[r²SCAN] IrRuMnSi (F-43m, cubic): elastic constant (C11) = 414 GPa, elastic constant (C12) = 185 GPa, elastic constant (C44) = 126 GPa
[r²SCAN+rVV10] SrUSn2S6 (R3): electron density of states mass = 26 m_e, effective density of conduction states at 300 K = 3.2e+21 per cm³, distance to the next conduction band = 0.19 eV, hole mass = 3.9 m_e, hole density of states mass = 5.2 m_e, effective density of valence states at 300 K = 2.9e+20 per cm³